formula; space group; system; measured; theory; remark; formation energy [eV/atom]
MoNbHf4C6; Amm2, #38; -; -; r2SCAN+SOC; doubtful: it includes the strain energy of another functional's geometry; -0.67
SrPtAl2Si; I4mm; -; -; PBEsol; -; -0.79
Al8W3Mo3; Amm2, #38; -; -; PET-MAD-S 1.6 (machine-learned potential); -; -0.13
V3Ti5O16; P1, #1; -; -; HSE06; doubtful: it includes the strain energy of another functional's geometry; -2.97
W3Nb3Ta; Cmcm, #63; -; -; PET-MAD-S 1.6 (machine-learned potential); -; -0.03
V2TaGe2; P4/mbm, #127; -; -; r2SCAN; -; -0.28
MnCrV2; Fm-3m, #225; -; -; HSE06; doubtful: it includes the strain energy of another functional's geometry; 0.43
Zn2Au3Cu3Y8; I4/mmm, #139; -; -; PBEsol; -; -0.50
Li3MoO3F3; R3; -; -; RPA@r2SCAN; doubtful: it includes the strain energy of another functional's geometry; -2.61
bismoclite (bismuth oxychloride); -; two-dimensional (2D) nanosheet, 1-layer-thick film; -; MACE-MPA-0 (machine-learned potential); doubtful: it includes the strain energy of another functional's geometry; -1.42
Ag2SrTe2; P-3m1, #164; -; -; vdW-DF-C09; doubtful: it includes the strain energy of another functional's geometry; -0.71
Na2H4InO4Cl; P4/nmm, #129; -; -; SevenNet-l3i5 (machine-learned potential); -; -1.34
GaInAl3Pt; I212121, #24; -; -; MACE-MPA-0 (machine-learned potential); -; -0.38
stannite-type InZn2CuS4; -; -; -; r2SCAN+D3(BJ)-ATM+SOC; doubtful: it includes the strain energy of another functional's geometry; -0.86
Pb6AgZnLa10; P-31m, #162; -; -; SevenNet-0 (machine-learned potential); -; -0.56
MoVC; P3m1, #156; -; -; optB88-vdW; doubtful: it includes the strain energy of another functional's geometry; -0.39
CuPt3Mn; Cmcm, #63; -; -; r2SCAN; not the ground state; -0.39
Ga2ZrHf; I41md, #109; -; -; r2SCAN; -; -0.67
MoTaSe4; Pmma, #51; two-dimensional (2D) nanosheet, 1-layer-thick film; -; r2SCAN+D3(BJ); -; -0.73
In2Ag3Ca2; C2/m, #12; -; -; PET-OMAD-S (machine-learned potential); -; -0.32
AlAu; Pnma, #62; -; AlAu (β): formation enthalpy = -77.4 kJ/mol; OFR2; doubtful: it includes the strain energy of another functional's geometry; -0.41
Cd4SrBa3Sb4Br4; Pm, #6; -; -; PET-MAD-S 1.6 (machine-learned potential); -; -1.40
TaSi2C3; Cmc21, #36; -; -; PBEsol; -; 0.01
CoTa2; I4/mcm, #140; -; -; HSE06; -; -0.05
ScIn2LaO6; P1, #1; -; -; SevenNet-l3i5 (machine-learned potential); -; -2.48
Hf5ZrIr4Cu2; C2/m; -; -; r2SCAN; -; -0.78
Hf3S2Se2Te2; C2; sheet, 1 layer; -; rev-vdW-DF2; -; -1.21
Cs2CdTe2; Ibam; -; -; MACE-MPA-0+D3(BJ) (machine-learned potential); -; -0.88
In2Ag2TeS3; C2, #5; -; -; PBEsol; -; -0.36
SrMnIrP2; I-4m2; -; -; PBEsol; -; -0.85
VMo2Se5Te; Cm, #8; -; -; SevenNet-l3i5 (machine-learned potential); doubtful: it includes the strain energy of another functional's geometry; -0.63
Mg2B; P-3m1, #164; -; -; PBEsol; -; -0.05